First-principles data

Calculations on V2W4Mo3 (P-3m1) with DFT (r2SCAN) yield a (ρλ)_max (worst transport axis) of 9.91 ×10⁻¹⁶ Ω m².

Calculations on orthorhombic Pu-Co compound Pu$_{3}$Co (No. 63) with DFT (r2SCAN) yield a (ρλ)_max (worst transport axis) of 38.0 ×10⁻¹⁶ Ω m².

With DFT (r2SCAN), we obtain for TaFe9Al2 (P4/mmm) a (ρλ)_max (worst transport axis) of 31.9 ×10⁻¹⁶ Ω m² and a spin polarization P of the electric current of 14 %.

With DFT (r2SCAN), we obtain for orthorhombic Ba-Pt-Zn compound BaPtZn (No. 62) a (ρλ)_max (worst transport axis) of 32.9 ×10⁻¹⁶ Ω m².

With DFT (r2SCAN), we obtain for tetragonal zirconium tin silicide Zr$_{5}$SnSi$_{2}$ (No. 140) a (ρλ)_max (worst transport axis) of 26.4 ×10⁻¹⁶ Ω m².

With DFT (r2SCAN), we obtain for orthorhombic Co$_{2}$CaGeN (No. 63) a (ρλ)_max (worst transport axis) of 30.8 ×10⁻¹⁶ Ω m².

With DFT (r2SCAN), we obtain for orthorhombic magnesium silver germanide MgAg$_{14}$Ge (No. 38) a (ρλ)_max (worst transport axis) of 15.1 ×10⁻¹⁶ Ω m².

With DFT (r2SCAN), we obtain for tetragonal calcium palladium gallium arsenide Ca$_{2}$Pd$_{4}$GaAs$_{3}$ (No. 115) a (ρλ)_max (worst transport axis) of 20.0 ×10⁻¹⁶ Ω m².

Calculations on tetragonal Sr-Sc-Pt-Al compound Sr$_{2}$ScPt$_{4}$Al$_{3}$ (No. 115) with DFT (r2SCAN) yield a (ρλ)_max (worst transport axis) of 45.2 ×10⁻¹⁶ Ω m².

Calculations on rhombohedral manganese ruthenium nitride Mn$_{2}$RuN (No. 160) with DFT (r2SCAN) yield a (ρλ)_max (worst transport axis) of 16.2 ×10⁻¹⁶ Ω m².

Calculations on monoclinic Rb$_{5}$OBr (No. 15) with r²SCAN+rVV10 yield a (ρλ)_max (worst transport axis) of 120 ×10⁻¹⁶ Ω m².

With DFT (r2SCAN), we obtain for La4Ga2C (I4/mmm) a (ρλ)_max (worst transport axis) of 353 ×10⁻¹⁶ Ω m².

With DFT (r2SCAN), we obtain for Ca2Rh4ZnGa3 (P-4m2) a (ρλ)_max (worst transport axis) of 29.9 ×10⁻¹⁶ Ω m².

With DFT (r2SCAN), we obtain for BaNi2Si2 (I4/mmm) a (ρλ)_max (worst transport axis) of 26.6 ×10⁻¹⁶ Ω m².

Calculations on Sc2ZrRh3Si3 (Amm2) with DFT (r2SCAN) yield a (ρλ)_max (worst transport axis) of 53.1 ×10⁻¹⁶ Ω m².

Calculations on tetragonal Nb-Rh-Pd-Pt compound NbRhPdPt (No. 119) with DFT (r2SCAN) yield a (ρλ)_max (worst transport axis) of 12.2 ×10⁻¹⁶ Ω m².